Compound; Symmetry; System; Theory; Remark; Result
Y4GeO8; C2/m, no. 12; -; r2SCAN meta-GGA; -; average distance from the Y site to the atoms in its nearest-neighbour shell 2.276 angstrom
Ir6Cu3Mg2Zn; Cmm2; -; HSE06 hybrid DFT; -; "density of states N(E) averaged over approximately EF ± 0.4 eV 0.508 states/eV per atom; mixing enthalpy with respect to P4mm Ir2CuZn and P4mm Ir2CuMg -10.40 meV per atom"
Cs2CdO2; I4/mmm, no. 139; -; MACE-MPA-0 (machine-learned potential); without LO-TO splitting; maximum zone-center phonon frequency (no LO-TO splitting) 606 cm⁻¹
WCo2Ni; I4/mmm, no. 139; -; GGA-PBEsol; -; mean atomic volume 11.3 Å^3/atom
RbBrF2; P63/mmc; +0.75% shear strain between [0001] and [1-100]; DD-RSH-CAM; -; calculated VBM–CBM gap 8.04 eV
Al5N2PAs2; R3m, no. 160; -; PET-OMat-S (machine-learned potential); -; "C44 34.23 GPa; Poisson's ratio (Hill) 0.317; empirically estimated Vickers hardness 5.604 GPa; longitudinal wave velocity of the polycrystalline aggregate 6.475 km/s; polycrystalline transverse sound velocity 3.354 km/s; Debye temperature ΘD from the average sound velocity 432.2 K"
Ca3InO; Pm-3m, no. 221; -; LAK; -; mean atomic volume 23.8 Å^3/atom
MgYPd2; P4/mmm, no. 123; -; PET-OMat-S (machine-learned potential); without LO-TO splitting; maximum zone-center phonon frequency (no LO-TO splitting) 260 cm⁻¹
MgCd3S3Se; P3m1, no. 156; pressure: 4 GPa; HSE03; -; calculated VBM–CBM gap 1.94 eV
Cu4Fe2SiGeS8; Pm, no. 6; -; SevenNet-l3i5 (machine-learned potential); without LO-TO splitting; maximum zone-center phonon frequency (no LO-TO splitting) 464 cm⁻¹
GdCuMnGe2; I-4m2, no. 119; -2.4% (100) biaxial strain; r2SCAN meta-GGA; -; magnetization M 2.17 Bohr magnetons per atom
BaHfAs2O8; C2/m, no. 12; -; GGA-PBEsol; -; bulk modulus K 51 GPa